{"formula": "phosphosilicate glass (PSG) with P:Si = 1:8 (Si32P4O74 model)", "case": "one NH3 molecule", "xc": "transition-state theory on r²SCAN on r²SCAN+rVV10 geometries", "remark": "not checked against measurements; the glass is a bond-switching model; may hold only below about 10^3 Pa; uncertain by an order of magnitude or more; a real film may be far more permeable; in some cells a lower path may be missing", "log10 P (P in mol m⁻¹ s⁻¹ Pa⁻¹, dilute gas, 25 °C, median of 5 cells)": -23.7}
{"formula": "α-cristobalite SiO2(101) with 4.9 single silanols per nm²", "case": "F atom (bonded to Sn; one of 2 alike) of intact adsorbed SnF4, coverage 0.61 per nm²", "xc": "PBEsol ΔSCF on r²SCAN+rVV10 geometries", "remark": "its lab check passed, but had no case like this", "binding energy Eb of the fluorine 1s level with respect to the vacuum level of the surface without adsorbates (calibrated to one measured line) [eV]": 690.73}
{"formula": "4H-silicon carbide", "sg": "P6_3mc", "case": "O_C–B_Si center, 4H polytype, charge 0, spin 1/2, on the hexagonal site of C and the quasi-cubic site of Si, about Cs symmetry, nucleus: C with 4 Si at 1.88 to 1.90 Å, 4.4 Å from the atom with the most spin, mean of 2 alike", "xc": "DD-PBE0 on HSE06 geometries", "isotropic HFCC for ¹³C [MHz]": 24.1, "anisotropic ¹³C HFC A_aniso (A∥ = A_iso + 2A_aniso) [MHz]": 0.82, "∫(ρ↑ − ρ↓) dV over the atom's Voronoi cell [electrons]": 0.011}
{"formula": "clean RuAl(110)", "case": "F atom (bonded to W) of intact adsorbed WF6, coverage = 1.00/nm2", "xc": "r²SCAN ΔSCF on r²SCAN+rVV10 geometries", "remark": "its lab check passed, but had no case like this; partly dissociated, with a bond stretched by over 18%; at best metastable, as a reacted form is lower", "F 1s binding energy (referenced to the Fermi level, calibrated to one measured line) [eV]": 683.56}